Calculated properties

According to PBEsol+D3, the (110) surface of CsCl-type RbI (9.2 Å thin film) has an E_surf of 0.3 J/m².
According to LDA, the (001) surface of Ta2NbC3 (tantalum niobium carbide) (space group Immm) (19.0 Å thin film) (remark: doubtful: it includes the strain energy of another functional's geometry) has an E_surf of 3.8 J/m².
At the SevenNet-0 (machine-learned potential) level, the (11-20) surface of CrN (chromium nitride) (space group P-6m2) (9.4 Å thin film) shows an E_surf of 1.4 J/m².
According to PBE, the (11-20) surface of Hg3SSeTe (space group P3m1) (6.7 Å thin film) has an E_surf of 0.1 J/m².
According to vdW-DF-cx, the (010) surface of Ga2AsSb (space group Pmc2_1) (7.3 Å thin film) (remark: doubtful: it includes the strain energy of another functional's geometry) has an E_surf of 0.6 J/m².
According to PBE, the (100) surface of intermetallic Mn2FeSn (space group Ama2) (6.4 Å thin film) (remark: doubtful) has an E_surf of 1.4 J/m².
According to PBE, the (110) surface of HfSnS4 (space group Imma) (10.3 Å film) (remark: doubtful: it includes the strain energy of another functional's geometry) has an E_surf of 0.3 J/m².
According to PBE, the (010) surface of Ag2PdO2 (silver palladium oxide) (space group Immm) (4.6 Å thin film) has an E_surf of 0.7 J/m².
At the PBEsol level, the (001) surface of TiGeSi (space group C2/c) (6.5 Å film) shows an E_surf of 1.9 J/m².
According to PBEsol, the (100) surface of intermetallic PtBi2 (space group I4/mmm) (8.5 Å thin film) has an E_surf of 0.7 J/m².
According to rSCAN, the (110) surface of zinc-blende AlP (9.7 Å thin film) (remark: doubtful: it includes the strain energy of another functional's geometry) has an E_surf of 1.0 J/m².
According to PBEsol, the (010) surface of Ta2O5 (space group Pmmn) (6.5 Å film) has an E_surf of 0.8 J/m².
At the PW91 level, the (0001) surface of Cu3Ga (space group P63/mmc) (4.3 Å film) shows an E_surf of 1.3 J/m².
At the PET-OMat-S (machine-learned potential) level, the (11-20) surface of InGaAsSb (space group P3m1) (8.7 Å thin film) shows an E_surf of 0.2 J/m².
According to MS2, the (10-10) surface of wurtzite CdSe (space group P63mc) (3.8 Å film) (remark: doubtful: it includes the strain energy of another functional's geometry) has an E_surf of 0.3 J/m².
According to SevenNet-l3i5 (machine-learned potential), the (100) surface of beta-NaFeO2-type MgSiN2 (13.3 Å thin film) has an E_surf of 1.9 J/m².
According to MACE-MPA-0 (machine-learned potential), the (010) surface of Ni3In2Sb2 (space group Cm) (4.1 Å film) has an E_surf of 0.8 J/m².
At the PBEsol level, the (010) surface of Sc2TiSiO7 (space group Cm) (8.8 Å thin film) (remark: doubtful: it includes the strain energy of another functional's geometry) shows an E_surf of 1.3 J/m².
According to PBE+D3, the (0001) surface of beta-Si3N4 (space group P6_3/m) (7.2 Å thin film) (remark: doubtful: it includes the strain energy of another functional's geometry) has an E_surf of 3.0 J/m². Experiment gives Si3N4 (phase not stated) a mean surface energy of 1.8 J/m² (powder, clean, not oxidised).
At the PBE+D3(BJ) level, the (11-20) surface of Ga2AlPAs2 (space group P3m1) (4.0 Å thin film) (remark: doubtful: it includes the strain energy of another functional's geometry) shows an E_surf of 0.8 J/m².
At the PBEsol level, the (010) surface of Ge2SiN4 (space group P2_1/m) (4.6 Å thin film) shows an E_surf of 2.5 J/m².
According to PBEsol, the (11-20) surface of intermetallic AuCuSn2 (space group P-3m1) (8.5 Å thin film) has an E_surf of 0.9 J/m².
At the SevenNet-0 (machine-learned potential) level, the (010) surface of YScIn2N4 (space group Cm) (8.3 Å film) shows an E_surf of 1.6 J/m².
At the r²SCAN level, the (100) surface of V3B2 (vanadium boride) (space group P4/mbm) (11.4 Å thin film) shows an E_surf of 4.2 J/m².
According to PBEsol, the (001) surface of Zr2N (zirconium nitride) (space group P4_2/mnm) (4.9 Å thin film) has an E_surf of 2.4 J/m².
According to LDA, the (11-20) surface of GaAlN2 (gallium aluminum nitride) (space group P3m1) (9.5 Å thin film) (remark: doubtful: it includes the strain energy of another functional's geometry) has an E_surf of 2.2 J/m².
At the r2SCAN+D4 level, the (100) surface of MgZn4S5 (magnesium zinc sulfide) (space group Imm2) (7.6 Å thin film) (remark: doubtful: it includes the strain energy of another functional's geometry) shows an E_surf of 0.7 J/m².
According to EAM (force field), the (10-10) surface of hcp Ni (space group P6_3/mmc) (8.5 Å thin film) has an E_surf of 1.8 J/m². As measured, Ni (Fm-3m) has a mean surface energy of 1.82 J/m².
At the PET-OMAD-S (machine-learned potential) level, the (110) surface of intermetallic CdIn (space group P4/nmm) (6.7 Å thin film) shows an E_surf of 0.5 J/m².
At the PET-OMat-S (machine-learned potential) level, the (110) surface of intermetallic Li3Cd (space group Fm-3m) (11.6 Å thin film) shows an E_surf of 0.6 J/m².
At the r²SCAN level, the (010) surface of In2AlAs2Sb (space group Imm2) (8.7 Å thin film) (remark: doubtful: it includes the strain energy of another functional's geometry) shows an E_surf of 0.6 J/m².
According to PBE+D3, the (010) surface of chalcostibite CuSbS2 (7.7 Å thin film) (remark: doubtful: it includes the strain energy of another functional's geometry) has an E_surf of 0.5 J/m².